V_O–N complex near the a-HfO2/a-InGa3Zn2O8 interface, 0.7 Å from interface 1 on the amorphous InGa3Zn2O8 side; DFT-HSE06 (remark: one site in one model); net spin moment (charge state +5) 0.00 μB; length of the N atom's shortest bond, to O (charge state +5) 1.211 Å; intrinsic atomic orbital (IAO) charge of the N atom (charge state +5) 0.26 e
O vacancy near the o-Hf0.5Zr0.5O2(100)/a-Al2O3 interface, 0.1 Å into the orthorhombic Hf0.5Zr0.5O2 from interface 2, at a site bonded to 1 Al + 1 Hf + 1 Zr; DFT-HSE06 (remark: one site in one model); net spin moment (charge state 0) 0.00 μB; shortest distance across the vacancy, Al-Hf (charge state 0) 3.08 Å